DFT results

Calculations on an ordered monolayer of the alkene C13H24 (Si-H* + R-CH=CH2 → Si-CH2CH2R*, R = undec-10-enyl) on (111)-oriented silicon passivated with one hydrogen atom on each topmost atom (Γ = 3.13 molecules nm⁻², 2/cell) with rev-vdW-DF2 (remark: this kind of calculation missed its lab check; such tilts were far too large) yield a mean tilt angle θ of the tails relative to the surface normal of 56.5 degrees.
With rev-vdW-DF2, we obtain for an ordered monolayer of the carboxylic acid C8H8O2 (R-COOH → RCOO* + H*, R = benzyl, H* on a surface anion) on bare TiO<sub>2</sub>(110) in the rutile structure (Γ = 3.49 molecules nm⁻², 2/cell) (remark: this kind of calculation missed its lab check; sensitive to the slab's thickness; such tilts were far too large) a mean tilt angle θ of the tails relative to the surface normal of 58.5 degrees.
Calculations on an ordered monolayer of the carboxylic acid C11H5F17O2 (R-COOH → RCOO* + ½ H2, R = 1H,1H,2H,2H-perfluorodecyl) on adsorbate-free ZrN(100) (Γ = 2.73 molecules nm⁻², 2/cell) with rev-vdW-DF2 (remark: this kind of calculation missed its lab check; such tilts were far too large) yield a mean tilt angle θ of the tails relative to the surface normal of 44.5 degrees.
Calculations on an ordered monolayer of the carboxylic acid C19H38O2 (R-COOH → RCOO* + ½ H2, R = octadecyl) on bare WC(0001), ending in W (5.47 molecules per nm², 2 per cell) with rev-vdW-DF2 (remark: this kind of calculation missed its lab check; such tilts were far too large; a carboxylate has bent over, and binds through its carbon too) yield a mean tilt angle θ of the tails relative to the surface normal of 27.5 degrees.
Calculations on an ordered monolayer of the carboxylic acid C13H26O2 (R-COOH → RCOO* + ½ H2, R = dodecyl) on bare Ni(111) surface (Γ = 5.5 molecules nm⁻², 2/cell) with rev-vdW-DF2 (remark: this kind of calculation missed its lab check; such tilts were far too large) yield a mean tilt angle θ of the tails relative to the surface normal of 22 degrees.
With rev-vdW-DF2, we obtain for an ordered monolayer of C6H6O (R-OH → RO* + ½ H2, R = phenyl) on bare Al(111) surface (Γ = 4.15 molecules nm⁻², 2/cell) (remark: this kind of calculation missed its lab check; such tilts were far too large) a mean tilt angle θ of the tails relative to the surface normal of 17 degrees.
Calculations on an ordered monolayer of the thiol C7H8S (R-SH → RS* + ½ H2, R = benzyl) on adsorbate-free RuAl(110) (Γ = 3.99 molecules nm⁻², 2/cell) with rev-vdW-DF2 (remark: this kind of calculation missed its lab check; r2SCAN+rVV10's magnetism here may be an artefact; such tilts were far too large) yield a mean tilt angle θ of the tails relative to the surface normal of 37.5 degrees.
With rev-vdW-DF2, we obtain for an ordered monolayer of the thiol C12H10S (R-SH → RS* + H*, R = biphenyl-4-yl, H* on a surface anion) on wurtzite ZnO, clean (10-10) surface (Γ = 3.98 molecules nm⁻², 2/cell) (remark: this kind of calculation missed its lab check; such tilts were far too large) a mean tilt angle θ of the tails relative to the surface normal of 34.5 degrees.